Computed values

HSE06 (relaxed in HSE06) run on amorphous indium zinc oxide (1:3 In:Zn) with one O replaced by F, O site whose first shell was Zn at 1.96, 1.96, 2.00 and 2.05 Å, electron chemical potential at the CBM, atomic chemical potentials set by ½F₂ and ½O₂ (remark: a learned potential made the glass; not checked against measurements; one site in one model) finished: E_form, charge state +1 = -0.93 eV
HSE run on amorphous indium gallium oxide (1:5 In:Ga) with one O replaced by N, oxygen position formerly bound to gallium at 1.91, 2.06 and 2.07 Å and indium at 2.33 Å, Fermi level at the bottom of the conduction band, relative to half a molecule each of N₂ and O₂ (remark: a learned potential made the glass; not checked against measurements, and a related check on crystals missed; one site in one model) finished: E_form, charge state +1 = 6.33 eV, E_form, charge state -1 = 3.04 eV